Calculations on a neutral native Mn interstitial (Mnᵢ) in Ge₄La₂MnZn₃ in P-4m2 (30-atom simulation cell) with r2SCAN+rVV10 yield a density of states within about 0.4 eV of the Fermi level of 0.347 states/eV per atom, a spin polarisation near the Fermi level of -29.80 %, a net spin moment of the cell of 13.66 μB and a largest spin moment on one atom of 3.939 μB.
With HISS, we obtain for ScAgSn in P63mc a density of states within about 0.4 eV of the Fermi level of 0.190 states/eV per atom.
Calculations on a neutral Ge vacancy in ScGeSe in P4/nmm (24-atom cell) with r2SCAN (remark: doubtful) yield a density of states within about 0.4 eV of the Fermi level of 0.371 states/eV per atom.
Calculations on Ba₃BiO₉Ru₂ in P-3m1 with HSE06 yield a density of states within about 0.4 eV of the Fermi level of 0.443 states/eV per atom.
Calculations on ordered Sn₀.₅Ge₀.₅ in R-3m with r2SCAN+rVV10 yield a density of states within about 0.4 eV of the Fermi level of 0.108 states/eV per atom.
Calculations on Mo₃S₈Zr in Imm2 with HSE06+D3(BJ) yield a density of states within about 0.4 eV of the Fermi level of 0.164 states/eV per atom.
Calculations on Bi₄Ti in C2/c with HSE12s yield a density of states within about 0.4 eV of the Fermi level of 0.528 states/eV per atom.
With PBEsol, we obtain for a substitutional Y impurity at the Sc site (Y_Sc) (site 2 of 2) in As₅GeSc₈ in I-4 (1 of 16 replaced) a density of states within about 0.4 eV of the Fermi level of 0.842 states/eV per atom.